Formula; Symmetry; Functional; Result
K3Na2TlF9; P-3m1; DFT-r2SCAN; net spin moment (with spin-orbit coupling) 1.00 μB per formula unit
Pb2BiFeO6; C2/m; r2SCAN+U; "field gradient Vzz (Pb) -5.36 ×10²¹ V/m²; field gradient's asymmetry (Pb) 0.22; field gradient Vzz (Bi) -7.66 ×10²¹ V/m²; field gradient's asymmetry (Bi) 0.47; quadrupole coupling size (Bi) 78.1 MHz; highest NQR line (Bi) 12.8 MHz"
KGe2VCl8; P-1; r2SCAN+U+rVV10; electron effective mass 9.50 electron masses
MnRh2O6; P42/mnm; r2SCAN+U; "field gradient Vzz (Mn) -3.63 ×10²¹ V/m²; field gradient's asymmetry (Mn) 0.79; quadrupole coupling size (Mn) 29.0 MHz; highest NQR line (Mn) 7.94 MHz; field gradient Vzz (Rh) -7.78 ×10²¹ V/m²; field gradient's asymmetry (Rh) 0.04"
SrZr(PO4)2; P-3m1; DFT-r2SCAN; distance to the next valence band 0.00 eV
CrSn2F6; C2/c; r2SCAN+U+rVV10; "mean Bader charge (Cr) 1.63 e; mean Bader charge (Sn) 1.58 e; mean Bader charge (F) -0.80 e"
BaPt2AlSn; P21/m; DFT-r2SCAN; "permittivity at 633 nm (ε1) -6.0; permittivity at 633 nm (ε2) 14"
TiRuAs; Ima2; DFT-r2SCAN; magnetic moment 0.1 μB per atom